Computed values

| Formula | Space group | Theory | Remark | Magnetization M [μB/atom] |
|---|---|---|---|---|
| RhSiSb | P1 | r2SCAN+rVV10 | - | 0.00 |
| Sr2RuO5 | Pnma | r2SCAN | - | 0.00 |
| Ta2MoN5 | C2/m | r2SCAN | - | 0.00 |
| In2MoN2 | P6_3/mmc | r2SCAN | - | 0.00 |
| ZnGeC | P1 | r2SCAN | the magnetic order is undecided | 0.01 |
| ZrSnS4 | C2/m | r2SCAN+rVV10 | - | 0.00 |
| PtWSe4 | Cm | r2SCAN+rVV10 | - | 0.00 |
| Ti2GaSi | Pmma | r2SCAN | - | 0.00 |
| Be4NiO5 | Pca21 | r2SCAN+U | - | 0.00 |
| Sr3VSb3 | Cmme | r2SCAN | - | 0.00 |
| pure-silica chabazite (silicon(IV) oxide) | - | r2SCAN+rVV10 | - | 0.00 |
| Rh2Se3 | R-3 | r2SCAN | - | 0.00 |
| YSc2Ge | Pnma | r2SCAN | the magnetic order is undecided | 0.00 |
| KTa50Te10 | I4/m | r2SCAN | - | 0.00 |
| YCr | Pm-3m | r2SCAN | - | 0.00 |
| Lu3Fe6Ge2SiC3 | Cmcm | r2SCAN | - | 0.00 |